First-principles data

Hf3IrPdIn3 in P-6, +2% biaxial strain in the (11-20) plane / PBEsol / density of states within about 0.2 eV of the Fermi level 0.390 states/eV per atom / mean in-plane stress, positive in tension 3.667 GPa
Zn3HgSe4 in Fmm2, Amm2 order / PBEsol+D3(BJ) / theoretical band gap 0.65 eV
Al2GeS in I-42d / PBEsol / extinction coefficient at 193 nm 2.304
C8H8O2Te2 in P-1, +1% (001) biaxial strain / rVV10 / volume 11.7 Å³/atom